{"formula": "InSn", "sg": "P63/mmc", "case": "under biaxial strain of -0.5% in the (11-20) plane", "xc": "PBEsol", "strain normal to the (11-20) plane [%]": 0.770}
{"formula": "CuP2SbSe6", "sg": "P-31c", "case": "under biaxial strain of -0.8% in the (11-20) plane", "xc": "PBE+D3(BJ)", "strain normal to the (11-20) plane [%]": 0.562}
{"formula": "Li2TaNbO6", "sg": "R3", "case": "under biaxial strain of +1.5% in the (11-20) plane", "xc": "PBEsol", "strain normal to the (11-20) plane [%]": -0.917}
{"formula": "rhombohedral Sb", "case": "under biaxial strain of +2.25% in the (11-20) plane", "xc": "PBEsol", "strain normal to the (11-20) plane [%]": -1.367}